- otherwise unpassivated InN(10-10) surface, reaction H2(g) + CH3* → H* + CH4(g) (exchange with a surface group; the molecule's H atom bonds to the surface group's C atom, and the rest of the molecule stays on the surface) at a surface In atom, adjacent N-H group, surface supercell of 1.61 nm²: RPBE//r2SCAN+rVV10 (remark: not checked against measurements) adsorption energy before reaction (negative if bound) 0.05 eV, reaction energy (from the separated reactants to the separated products) -0.07 eV, reaction energy (from the separated reactants to the adsorbed products, before desorption) 0.04 eV, desorption energy of the gaseous product -0.10 eV
- GaP (F-43m) with Cd on 6.25% of the Ga sites (1.5×10²¹ cm⁻³), periodic array of neutral dopants, at the undoped r2SCAN lattice, no spin-orbit coupling: HSE06 on r2SCAN geometries (remark: not checked against measurements) energy of the conduction valley at L relative to the band edge (undoped host) 0.238 eV, change on doping in the energy of the conduction valley at L relative to the band edge -0.035 eV, energy of the conduction valley at Γ relative to the band edge (undoped host) 0.505 eV, change on doping in the energy of the conduction valley at Γ relative to the band edge -0.007 eV